SevenNet-0 (machine-learned potential) run on LaGdY10 (Cm) finished: Voigt–Reuss–Hill shear modulus = 5.02 GPa, VRH Young's modulus = 14.41 GPa, highest phonon frequency at q = 0 for the cell used in the calculation = 109.9 cm^-1, ΔE_mix vs. Amm2 GdY5 and Amm2 LaY5 = 0.220 meV/atom, Poisson's ratio ν_H in the Hill approximation = 0.433, polycrystalline longitudinal elastic wave velocity v_l = 2.935 km/s
PBEsol run on LiGaGe (P63mc, hexagonal), (11-20) slab, 8.4 Å film finished: electron work function = 3.78 eV
r²SCAN run on Pt3NiAl6 (P3m1, trigonal) finished: DOS within ~0.4 eV of E_F = 0.189 states/eV per atom
r²SCAN run on GeSb2Te4 (R-3m), neutral Te vacancy (next to 3 Sb and 3 Te), 28-atom cell finished: DOS within ~0.4 eV of E_F = 0.492 states/eV per atom
PET-OMat-S (machine-learned potential) run on rock-salt TiN (Fm-3m), (001) surface, 10.6 Å film finished: E_surf = 1.13 J m⁻²
PBE run on ordered Hf0.75Zr0.25O2 (I-42m, tetragonal) finished: m_e* = 0.88 m_e
PBEsol run on CuSe, (110)-cut slab, about 8 Å thick finished: DOS within ~0.2 eV of E_F = 0.864 states/eV per atom
r²SCAN run on WMoTe4 (Pmn21) (remark: doubtful: it includes the strain energy of another functional's geometry) finished: ΔE_f = -0.17 eV/atom
r²SCAN run on CaTi4P6O24 (R-3, rhombohedral), neutral interstitial Ti, 35-atom cell, from the pure elements (remark: doubtful: it includes the strain energy of another functional's geometry) finished: defect formation enthalpy ΔH_f = -0.91 eV
PBE run on MoSi2-type Hf2Cu (I4/mmm) finished: lattice constant a = 3.179 Å, unit-cell parameter c = 11.17 Å; vs expt.: a = 3.17, c = 11.133 Å (MoSi2 type)
optB88-vdW run on Co3NiAl4 (Im-3m, cubic) finished: DOS within ~0.4 eV of E_F = 0.531 states/eV per atom, degree of spin polarisation around E_F = 15.42 %, highest spin magnetic moment among all atomic sites = 0.292 μB
LDA run on AlS, Al-site Cd in a sheet, 1 in 18 (remark: doubtful) finished: total magnetic moment per cell = 1 μB
r²SCAN run on ilmenite-type CdTiO3, (10-11) slab, 17.4 Å film finished: VBM depth below vacuum = 6.39 eV
MACE-MPA-0 (machine-learned potential) run on PTaO2Se2 (Pm, monoclinic) finished: atomic volume = 21.7 Å^3/atom
SCAN run on Cs4As3Cl3 (Cm) (remark: doubtful: it includes the strain energy of another functional's geometry) finished: ΔE_f = -1.25 eV/atom
r²SCAN run on ZrPCl (P3m1, trigonal), under +2.4% of biaxial strain in the (0001) plane finished: theoretical largest gap near E_F = 2.052 eV, theoretical HOMO-LUMO gap = 2.052 eV
r²SCANh run on MnCoF4 (Cmmm) (remark: not the ground state) finished: total magnetic moment per atom = 1.33 μ_B/atom
optB88-vdW run on MoSeTe, neutral Te monovacancy (site 2 of 2) in a sheet, 36-atom cell, from the pure elements (remark: doubtful: it includes the strain energy of another functional's geometry) finished: defect formation enthalpy ΔH_f = 1.63 eV
r²SCAN run on TiTaW2 (P-3m1, trigonal), Ti-site Hf (next to 6 Ta and 8 W), 11.1% Hf finished: DOS within ~0.4 eV of E_F = 0.954 states/eV per atom
PBEsol run on rock salt SrS (Fm-3m, cubic), (001) slab, 11.8 Å film finished: VBM depth below vacuum = 4.54 eV
HSE06 run on MgHfSi2O7 (C2), Au substituting for Mg, 1 in 4 finished: theoretical largest gap near E_F = 2.541 eV, theoretical HOMO-LUMO gap = 2.459 eV, total magnetic moment per cell = 1 μB, highest spin magnetic moment among all atomic sites = 0.561 μB
PBE run on CuNiAl (I4mm), (100) surface, 5.9 Å film (remark: doubtful) finished: DOS within ~0.2 eV of E_F = 0.509 states/eV per atom
PBE+D3(BJ) run on ordered MgCl1.5Br0.5 (P-6m2, hexagonal), (11-20) slab, 6.5 Å film finished: VBM depth below vacuum = 6.66 eV
PBE+D4 run on Hg3Li (P63/mmc, hexagonal), neutral Li on the Hg site, 24-atom cell finished: DOS within ~0.4 eV of E_F = 0.306 states/eV per atom